* GaScO3 (P3m1): HSE computed smallest direct gap 3.323 eV
* indium aluminum nitride InAlN2 (P3m1, #156), (11-20) facet, 6.7 Å thin film: PBEsol+D3 computed smallest direct gap 1.182 eV; vs expt.: Al0.5In0.5N (alloy, wurtzite, P63mc): optical gap 2.56 eV (film, sputtered on sapphire, degenerate n-type 10^20-10^21 cm-3, Burstein-Moss shifted)
* α-SnO (P4/nmm), sheet, 3 layers: vdW-DF-cx computed smallest direct gap 1.858 eV; vs expt.: bulk SnO (P4/nmm): smallest direct gap 2.27 eV
* In4Te2SeS (Pm, #6), nanosheet, 1L nanosheet: PBE0+D4 computed smallest direct gap 2.888 eV